Task: estimate the r²SCAN+rVV10 result for MnF<sub>2</sub>(100) on Si(111).
Answer: shortest interatomic distance across the interface 1.69 angstrom

Task: estimate the r²SCAN+rVV10 with HSE06 band edges result for I4/mmm CaO2(001) on P213 RuGe(100).
Answer: VBO (CaO<sub>2</sub> − RuGe) -1.65 eV and CBO (CaO<sub>2</sub> − RuGe) 2.91 eV

Q: What does r²SCAN+rVV10 give for Pm-3m PrCd(110) on I4/mmm K2MgH4(001)?
A: The shortest interatomic distance across the interface is 2.34 angstrom and the interface dipole barrier is 2.31 eV.

Task: estimate the r²SCAN+rVV10 result for W<sub>2</sub>C(101) on CaAgAs(0001).
Answer: shortest interatomic distance across the interface 2.33 angstrom and interface dipole barrier 2.02 eV

Q: What does r²SCAN+rVV10 give for Mn<sub>2</sub>Au(110) on GaGeTe(0001) (remark: this method failed a lab check: work of separation)?
A: The separation work is 0.627 J/m2.

Task: estimate the r²SCAN+rVV10 result for Hf(0001) on Ba<sub>3</sub>V<sub>2</sub>O<sub>8</sub>(01-15), fit 3.
Answer: shortest interatomic distance across the interface 2.06 angstrom and interface dipole barrier 1.73 eV

Q: What does r²SCAN+rVV10 give for Au(111) on ThS<sub>2</sub>(001) (remark: this method failed a lab check: work of separation)?
A: The separation work is 1.06 J/m2.

Task: estimate the r²SCAN+rVV10 with HSE06 band edges result for P42/nmc ZrO2(001) on R-3m Sr3V2O8(01-12).
Answer: VBO (ZrO<sub>2</sub> − Sr<sub>3</sub>V<sub>2</sub>O<sub>8</sub>) 0.287 eV and CBO (ZrO<sub>2</sub> − Sr<sub>3</sub>V<sub>2</sub>O<sub>8</sub>) 0.746 eV

Q: What does r²SCAN+rVV10 give for hexagonal CdSe(0001)A on Bi<sub>2</sub>Te<sub>2</sub>Se(0001)?
A: The separation work is 0.142 J/m2, the shortest interatomic distance across the interface is 2.58 angstrom and the interface dipole barrier is 0.0684 eV.

Q: What does a dielectric-dependent hybrid with spin–orbit coupling give for the Ba<sub>x</sub>Pb<sub>1−x</sub>HfO<sub>3</sub> (x = 0.5)/Sr<sub>x</sub>Pb<sub>1−x</sub>HfO<sub>3</sub> (x = 0.5) heterojunction (substrate: Sr<sub>0.5</sub>Pb<sub>0.5</sub>HfO<sub>3</sub>(001)) (remark: this method failed a lab check: barrier for electrons)?
A: The CBO (Sr<sub>0.5</sub>Pb<sub>0.5</sub>HfO<sub>3</sub> − Ba<sub>0.5</sub>Pb<sub>0.5</sub>HfO<sub>3</sub>) is 0.184 eV.

Q: What does r²SCAN+rVV10 give for Xe(100) on SiB<sub>3</sub>(010), fit 4?
A: The separation work is 0.162 J/m2, the shortest interatomic distance across the interface is 3.14 angstrom and the interface dipole barrier is -0.992 eV.

Task: estimate the r²SCAN+rVV10 with HSE06 band edges result for P42/mnm MoO2(100) on R-3c InBO3(10-11) (remark: this method failed a lab check: a barrier's change between two metals on one substrate).
Answer: electron injection barrier 2.12 eV and hole injection barrier 2.64 eV